First-principles data

When Cs substituting for Rb in RbMo3Te3 (P63/m) (1 in 4) is calculated with DFT-PBEsol, the cell parameter a is 9.900 angstrom, the unit cell dimension c is 4.570 angstrom, the avg. dopant–NN distance (9 neighbors) is 3.760 angstrom and the lattice volume change on a per-atom basis is 1.504 %.
We ran DFT-PBEsol on N_C (next to 2 Mn and 4 Nb) in NbMnC (Pnc2, orthorhombic) (sublattice concentration 1/8) and found that its cell parameter a is 5.088 angstrom, its unit-cell parameter b is 4.622 angstrom, its unit cell dimension c is 5.910 angstrom, its avg. dopant–NN distance (6 neighbors) is 2.076 angstrom and its lattice volume change on a per-atom basis is -0.212 %.
We ran DFT (LDA) on VW2N3 (R32, rhombohedral) and found that its cell parameter a is 4.854 angstrom and its unit cell dimension c is 8.301 angstrom.
When Ti2HfCN2 (P3m1, trigonal) is calculated with DFT-PBE, the cell parameter a is 3.112 angstrom and the unit cell dimension c is 7.563 angstrom.
When SnGeSe2 (Pmc21) is calculated with rev-vdW-DF2, the cell parameter a is 4.025 angstrom, the unit-cell parameter b is 4.464 angstrom, the unit cell dimension c is 11.30 angstrom, the mass per unit volume is 5.714 g/cc, the ⟨dNN⟩ is 2.634 angstrom and the average layer-to-layer distance is 5.650 angstrom.
We ran DFT-PBEsol on ordered Si0.5Ge0.5 (Imm2, orthorhombic) ((110) biaxial strain, ε∥ = +1.2%) and found that its cell parameter a is 3.913 angstrom, its unit-cell parameter b is 3.963 angstrom and its unit cell dimension c is 5.604 angstrom.
We ran DFT (r2SCAN) on Sc2GeSiO7 (Cm, monoclinic) and found that its cell parameter a is 6.535 angstrom, its unit-cell parameter b is 8.623 angstrom, its unit cell dimension c is 4.816 angstrom, its mass per unit volume is 3.794 g/cc, its ⟨dNN⟩ is 1.749 angstrom and its angle between the a and c axes of the conventional cell is 102.6 °.
When SnSSe (Imma) is calculated with DFT (r2SCAN), the cell parameter a is 7.470 angstrom, the unit-cell parameter b is 7.691 angstrom, the unit cell dimension c is 10.62 angstrom, the mass per unit volume is 5.000 g/cc, the ⟨dNN⟩ is 2.630 angstrom and the minimum interatomic distance is 2.592 angstrom.